At the HSEsol level, Co6GaMn5 [Cmmm] (remark: doubtful: the cell isn't fully relaxed) shows a net magnetization of 2.40 μ_B/atom.
At the LDA+U level, C12H14MnN4O14 [P-1] (0.5 GPa) shows a net magnetization of 0.11 μ_B/atom.
According to HSE06, PtCo5Al6 [Cmmm] has a net magnetization of 0.42 μ_B/atom.
At the AM05 level, AsC2Cr4Ge [P-6m2] shows a net magnetization of 0.59 μ_B/atom.